| formula | space group | system | theory | remark | result |
|---|---|---|---|---|---|
| W | Im-3m | ordered alloy with In on 1 of 16 W sites, neutral W15In cell of symmetry Pm-3m, in tension along [100], other stresses relaxed | r²SCAN | - | length of the most stretched W–W bond at 12.5% tensile strain 3.713 angstrom; length of the most stretched W–W bond at 15% tensile strain 3.811 angstrom; length of the most stretched W–W bond at 17.5% tensile strain 3.907 angstrom; length of the most stretched W–W bond at 18.1% tensile strain 3.928 angstrom; length of the most stretched W–W bond at 18.8% tensile strain 3.946 angstrom; length of the most stretched W–W bond at 19.4% tensile strain 3.957 angstrom |
| antipolar Pbca-ZrO<sub>2</sub> with 12.5% of the host cations replaced by gallium and 3.12% of the oxygen sites left vacant to compensate | - | +2% biaxial strain relative to the polar phase's (001) plane, lowest-energy orientation for this phase, one Zr<sub>28</sub>Ga<sub>4</sub>O<sub>62</sub> SQS cell | PBEsol | not checked against measurements | total energy minus that of the monoclinic film 82.0 meV per formula unit |
| HF-induced splitting of GeH(OH)<sub>2</sub>-SiH<sub>3</sub> (SiGe model cluster) at its Ge–Si bond with H<sub>3</sub>O⁺ as co-reactant under aqueous conditions | - | reactants plus 3 explicit H2O, preformed etchant complex conc. 1 M, associative mechanism | r²SCAN-D4/SMD//B3LYP-D4 | this method missed its lab check | Gibbs free energy of the reactant complex relative to the separated reactants at 25 °C 8.4 kJ mol⁻¹; free energy of activation from the separated reactants to the first transition state at 25 °C (Ge–F bond formation with 2 hydrogen transfers) 31.6 kJ mol⁻¹; relative Gibbs energy of the intermediate adduct (25 °C, separated reactants taken as zero) 5.9 kJ mol⁻¹; relative Gibbs energy of TS2 at 25 °C (Ge-Si cleavage and 4 H transfers, separated reactants set to zero) 161.1 kJ mol⁻¹; Gibbs free energy of the product complex relative to the separated reactants at 25 °C -9.8 kJ mol⁻¹ |
| F on O's site in amorphous In-Ga-Zn oxide (In:Ga:Zn = 3:2:1) | - | mean over sites | HISS | a learned potential made the glass; not checked against measurements; a lower hop is often missed; one hop doesn't show how mobile it is | minimum hopping barrier E<sub>b</sub> of F in charge state +1 1.55 eV |
| WCl<sub>5</sub> on the Si-terminated (112) surface of tetragonal WSi<sub>2</sub> bearing 4.8 CH<sub>3</sub> species per nm² | - | slab cell with a surface area of 1.24 nm² | optB88-vdW//rev-vdW-DF2 | the same calculation in rev-vdW-DF2 missed its lab check on clean surfaces; an adsorbed state may be short-lived | ΔE<sub>ads</sub> (negative for stable adsorption) -0.83 eV |
| H-terminated Si(110) (one H per surface Si atom) | - | ordered monolayer of the alkyne C8H6 (Si-H* + R-C≡CH → Si-CH=CHR*, R = phenyl), surface density 4.79 molecules per nm², 2 in each cell | rev-vdW-DF2 | this kind of calculation missed its lab check; such changes were mostly too negative | work function shift ΔΦ on coating (vacuum-level step, excluding band bending) -0.96 eV |
| hydroxylated α-cristobalite SiO<sub>2</sub>(101) (single silanols, 4.9 OH/nm²) | - | reaction B-O-H* + Ti(OMe)4 → B-O-Ti(OMe)3* + MeOH (next cycle's ligand exchange; following O-H* + BCl3 → O-BCl2* + HCl and then O-BCl2* + H2O → O-BCl(OH)* + HCl and then O-BCl(OH)* + H2O → O-B(OH)2* + HCl; the grafted B is bonded to one O of the surface), A<sub>cell</sub> = 1.63 nm² | r²SCAN+rVV10 | - | ΔE<sub>ZPE</sub> for the forward barrier from the adsorbed state -0.11 eV; ZPE correction to the TS energy (relative to separated reactants) -0.09 eV; zero-point vibrational energy (ZPVE) correction to the adsorption energy prior to reaction 0.01 eV; vibrational zero-point energy of the separated products relative to the separated reactants -0.04 eV |
| bond-breaking step SiI<sub>2</sub>OCH(CH<sub>3</sub>)<sub>2</sub>* → CH<sub>3</sub>CH(CH<sub>3</sub>)O* + SiI<sub>2</sub>* on C54-TiSi<sub>2</sub>(131) (a < b < c) terminated in Si/Ti | - | - | rev-vdW-DF2 | this method missed its lab check; further bonds break past the saddle | E<sub>TS</sub> − E<sub>IS</sub>, with the adsorbed reactant as initial state 0.49 eV |